First-principles data

* Na2GeHfSe4 (P2/m, #10), neutral hafnium-on-sodium antisite defect (site 1 of 2), pure-element reservoirs, 32-atom supercell: DFT-r2SCAN ΔE_f 1.80 eV
* LaPdSn (P31m): DFT (LDA) mean density of states in a window of roughly ±0.4 eV centred on E_F 0.418 states/eV per atom
* Pd5AgZn4 (P4/mmm, #123): SG4 mean density of states in a window of roughly ±0.2 eV centred on E_F 0.244 states/eV per atom
* PbSnS2, thin film exposing the (10-10) face, t_film ≈ 8 Å, surface ∥ parent {211}_cubic, outermost Pb → Sr: N12-SX conduction band minimum below the vacuum level 2.54 eV
* Sr2BiSbO6 (R3): MACE-MPA-0+D3(BJ) (machine-learned potential) mean atomic volume 15.7 A^3/atom
* Zn2Si3O8 (C2/m, #12), nitrogen incorporated on the oxygen sublattice (site 1 of 4), 1/24 substitution: DFT-r2SCAN total magnetic moment per cell 1 μ_B, largest atomic spin magnetic moment 0.683 μ_B
* KSr2RuO5 (Immm, #71), (010) surface, 9.1 Å slab: DFT-r2SCAN (remark: not the ground state) surface energy per unit area 1.08 J/m^2
* Ba2SbSnP (P21/m, #11): DFT-HSE06 mean atomic volume 37.8 A^3/atom
* MgZr3 (Pmmn, #59), (001) surface, 11.0 Å slab: DFT-r2SCAN work function Φ 3.55 eV
* Mn2Ga2Si (P-3m1, #164), (0001) surface, 5.0 Å slab: DFT-r2SCAN surface energy per unit area 1.42 J/m^2
* MgZrO3 (magnesium zirconate) (R-3, #148): DFT-r2SCAN unit-cell parameter a 5.335 Å, c-axis lattice parameter 14.12 Å
* SeS2 (selenium disulfide) (P1, #1), bismuth incorporated on the selenium sublattice (site 1 of 2), 1/12 substitution: rVV10 total magnetic moment per cell 1 μ_B, largest atomic spin magnetic moment 0.262 μ_B
* Pt2FeNi2Si2 (C2/m, #12): DFT-PBEsol net magnetic moment μ 0.30 μB per atom
* V5Ge (Cmmm, #65), (010) surface, 12.2 Å slab: HSEsol+SOC (remark: doubtful: it includes the strain energy of another functional's geometry) surface energy per unit area 3.48 J/m^2
* ordered GaTe0.25Se0.25S0.5, antimony incorporated on the selenium sublattice in a sheet, 1/4 substitution: r2SCAN+D4 computed largest gap near E_F 1.399 eV, computed electronic gap between occupied and empty levels 0.402 eV
* Li3TaNb2Co3Al3 (Imm2, #44): DFT-r2SCAN (remark: doubtful) hole effective mass (harmonic mean over directions) 0.402 m₀
* Hf3AlCN (P-3m1, #164), neutral vacancy on the hafnium sublattice (next to 6 N), 48-atom host supercell: DFT-PBEsol mean density of states in a window of roughly ±0.4 eV centred on E_F 0.316 states/eV per atom
* Tl2PbZrS4 (C2/c, #15), neutral lithium in an interstitial position, pure-element reservoirs, 32-atom supercell: DFT-PBEsol ΔE_f -0.07 eV
* ordered In0.1Ga0.7Al0.2As0.2Sb0.8 (Pm, #6): DFT-PBEsol formation energy -0.14 eV atom⁻¹
* GeSi6C (Amm2): r2SCAN+SOC mean density of states in a window of roughly ±0.4 eV centred on E_F 0.090 states/eV per atom
* Ni3Pd2Ag3 (C2): EAM (force field) transverse sound velocity v_t of the polycrystalline aggregate 1.979 km/s, Debye temperature derived from elastic moduli 272.5 K
* WCo5Al4 (P4/mmm, #123), (110) surface, 5.9 Å slab: DFT-r2SCAN surface energy per unit area 2.67 J/m^2
* CsCl-type CaPd (Pm-3m, #221), neutral vacancy on the palladium sublattice, 32-atom supercell, Ca-rich conditions: DFT-HSE06 (remark: doubtful: it includes the strain energy of another functional's geometry) ΔE_f -0.25 eV
* BaH4O2Br2 (C2/c, #15), (001) surface, 11.4 Å slab: HSE12s conduction band minimum below the vacuum level 1.66 eV